{"formula": "tetragonal Pt2Si (diplatinum silicide)", "sg": "I4/mmm, No. 139", "case": "(100) face, 11.8 Å slab", "xc": "PW91", "mean density of states in a window of roughly ±0.2 eV centred on EF [states/eV per atom]": 0.378}
{"formula": "cubic MoSi", "sg": "P2_13, No. 198", "case": "(001) face, 7.3 Å slab", "xc": "DFT (LDA)", "mean density of states in a window of roughly ±0.2 eV centred on EF [states/eV per atom]": 0.729}
{"formula": "Pd", "case": "(111) film, about 13 Å thick, with Ru for the outermost Pd", "xc": "DFT-PBEsol", "mean density of states in a window of roughly ±0.2 eV centred on EF [states/eV per atom]": 1.649}
{"formula": "monoclinic ordered Ta0.5Nb0.5Al3", "sg": "C2/m, No. 12", "xc": "DFT-PBEsol", "mean density of states in a window of roughly ±0.2 eV centred on EF [states/eV per atom]": 0.140, "polycrystalline shear modulus in the Voigt-Reuss-Hill approximation [GPa]": 110.2, "E_VRH [GPa]": 260.6}
{"formula": "Ag", "sg": "Fm-3m", "case": "(111) surface, 4.8 Å film", "xc": "SCAN", "mean density of states in a window of roughly ±0.2 eV centred on EF [states/eV per atom]": 0.284}
{"formula": "rhombohedral Bi", "sg": "R-3m", "case": "(10-11) surface, 7.5 Å film", "xc": "BLYP", "mean density of states in a window of roughly ±0.2 eV centred on EF [states/eV per atom]": 0.177}
{"formula": "Sb", "case": "(10-11) film, about 11 Å thick", "xc": "DFT-PBEsol", "remark": "doubtful: a label or description may not fit the structure that was computed", "mean density of states in a window of roughly ±0.2 eV centred on EF [states/eV per atom]": 0.145}
{"formula": "IrSi2", "case": "(111) thin film, ~10 Å thick, outermost Si replaced by Al", "xc": "DFT-PBEsol", "mean density of states in a window of roughly ±0.2 eV centred on EF [states/eV per atom]": 0.422}
{"formula": "tetragonal VTiTaC3", "sg": "I4mm, No. 107", "case": "(110) face, 8.6 Å slab", "xc": "DFT-PBE", "mean density of states in a window of roughly ±0.2 eV centred on EF [states/eV per atom]": 0.353}
{"formula": "α-Ti", "sg": "P63/mmc", "case": "(0001) surface, 13.7 Å film", "xc": "DFT-PBEsol", "mean density of states in a window of roughly ±0.2 eV centred on EF [states/eV per atom]": 1.476}
{"formula": "trigonal Zr2NbN3", "sg": "P-3m1, No. 164", "case": "(10-10) face, 5.5 Å slab", "xc": "DFT-PBEsol", "mean density of states in a window of roughly ±0.2 eV centred on EF [states/eV per atom]": 0.655}
{"formula": "CuSnO2", "sg": "P4mm", "xc": "PBEsol+D3", "mean density of states in a window of roughly ±0.2 eV centred on EF [states/eV per atom]": 0.440, "average vF [10⁵ m/s]": 3.280}
{"formula": "CoPt", "case": "(11-20) film, about 8 Å thick ({110} on the underlying cubic axes), with Ir for the outermost Co", "xc": "DFT-PBEsol", "mean density of states in a window of roughly ±0.2 eV centred on EF [states/eV per atom]": 1.354, "near-EF spin polarization [%]": -42.22, "max. atomic spin moment ms [μB]": 1.942}
{"formula": "C54-titanium disilicide", "case": "(001) face, 10.6 Å slab", "xc": "DFT-r2SCAN", "mean density of states in a window of roughly ±0.2 eV centred on EF [states/eV per atom]": 0.540}
{"formula": "Fe", "sg": "Fm-3m", "xc": "DFT-r2SCAN", "remark": "doubtful", "mean density of states in a window of roughly ±0.2 eV centred on EF [states/eV per atom]": 1.540, "average vF [10⁵ m/s]": 3.872}
{"formula": "TaSe2", "sg": "P63/mmc", "case": "sheet, 5 layers", "xc": "PBE+D3(BJ)", "mean density of states in a window of roughly ±0.2 eV centred on EF [states/eV per atom]": 0.805}
{"formula": "W (wolfram)", "case": "(001) thin film, thickness ≈ 14 Å", "xc": "DFT-r2SCAN", "mean density of states in a window of roughly ±0.2 eV centred on EF [states/eV per atom]": 0.730}
{"formula": "rhombohedral NiFe", "sg": "R-3m, No. 166", "xc": "DFT-PBEsol", "mean density of states in a window of roughly ±0.2 eV centred on EF [states/eV per atom]": 0.896, "average vF [10⁵ m/s]": 3.517, "near-EF spin polarization [%]": -46.13, "max. atomic spin moment ms [μB]": 2.447, "measured": "Fe0.5Ni0.5 (alloy, Fm-3m): ordered moment = 2.6 μB (for Fe, neutron diffraction and magnetometry)"}
{"formula": "NbP", "sg": "P-6m2", "case": "(11-20) surface, 4.9 Å film", "xc": "MS2", "mean density of states in a window of roughly ±0.2 eV centred on EF [states/eV per atom]": 0.996}
{"formula": "MnP-type NiSi", "sg": "Pnma", "case": "(100) surface, 10.2 Å film", "xc": "vdW-DF-cx", "mean density of states in a window of roughly ±0.2 eV centred on EF [states/eV per atom]": 0.431}
{"formula": "monoclinic Hf2V2CN3", "sg": "C2/m, No. 12", "case": "(010) face, 7.7 Å slab", "xc": "DFT-r2SCAN", "mean density of states in a window of roughly ±0.2 eV centred on EF [states/eV per atom]": 0.608}
{"formula": "orthorhombic TiTaGe2Si2", "sg": "F222, No. 22", "case": "(110) face, 4.2 Å slab", "xc": "vdW-DF", "mean density of states in a window of roughly ±0.2 eV centred on EF [states/eV per atom]": 0.361}
{"formula": "triclinic ReSb4", "sg": "P-1, No. 2", "case": "(010) face, 12.9 Å slab", "xc": "DFT-PBEsol", "mean density of states in a window of roughly ±0.2 eV centred on EF [states/eV per atom]": 0.509}
{"formula": "monoclinic ordered Hf0.25Ti0.75N", "sg": "C2/m, No. 12", "case": "(010) face, 6.1 Å slab", "xc": "DFT-PBEsol", "mean density of states in a window of roughly ±0.2 eV centred on EF [states/eV per atom]": 0.475}
{"formula": "monoclinic Ir4ZnAlB4", "sg": "C2/m, No. 12", "case": "(110) face, 11.3 Å slab", "xc": "DFT-PBEsol", "mean density of states in a window of roughly ±0.2 eV centred on EF [states/eV per atom]": 0.490}
{"formula": "tetragonal CoCuAl", "sg": "I4mm, No. 107", "case": "(110) face, 8.0 Å slab", "xc": "WC", "mean density of states in a window of roughly ±0.2 eV centred on EF [states/eV per atom]": 0.827}
{"formula": "Ni (nickel)", "case": "(001) face, 5.2 Å slab", "xc": "PW91", "mean density of states in a window of roughly ±0.2 eV centred on EF [states/eV per atom]": 1.585, "near-EF spin polarization [%]": -76.96, "max. atomic spin moment ms [μB]": 0.764}
{"formula": "monoclinic Li2ScAg2", "sg": "C2/m, No. 12", "xc": "DFT-PBEsol", "mean density of states in a window of roughly ±0.2 eV centred on EF [states/eV per atom]": 0.450}
{"formula": "trigonal In3AsSb2", "sg": "P-3m1, No. 164", "case": "(11-20) face, 4.1 Å slab", "xc": "PBEsol+D3(BJ)", "remark": "doubtful", "mean density of states in a window of roughly ±0.2 eV centred on EF [states/eV per atom]": 0.092}
{"formula": "monoclinic PtNi4", "sg": "C2/m, No. 12", "case": "(100) face, 10.8 Å slab", "xc": "DFT-PBEsol", "mean density of states in a window of roughly ±0.2 eV centred on EF [states/eV per atom]": 1.676, "near-EF spin polarization [%]": -70.75, "max. atomic spin moment ms [μB]": 0.754}
{"formula": "tetragonal CoNiCu", "sg": "I4mm, No. 107", "xc": "DFT-PBE", "mean density of states in a window of roughly ±0.2 eV centred on EF [states/eV per atom]": 0.884, "average vF [10⁵ m/s]": 3.218, "near-EF spin polarization [%]": -64.53, "max. atomic spin moment ms [μB]": 1.644}
{"formula": "fcc cobalt metal", "case": "(001) face, 3.5 Å slab", "xc": "PW91", "mean density of states in a window of roughly ±0.2 eV centred on EF [states/eV per atom]": 1.147, "near-EF spin polarization [%]": -72.09, "max. atomic spin moment ms [μB]": 1.789}